DFT results

At the r2SCAN meta-GGA level, Zn2Ti (space group P6/mmm, no. 191) shows a mass density of 6.62 g/cm3, an energy relative to the most stable decomposition products of 54 meV per atom, an energy of cohesion of 2.77 eV per atom and a total density of states (TDOS) at EF of 0.60 per eV per atom. At the r2SCAN meta-GGA level, TiRb2H6 (space group P-6m2, no. 187) shows a mass density of 2.08 g/cm3 and an energy of cohesion of 2.35 eV per atom.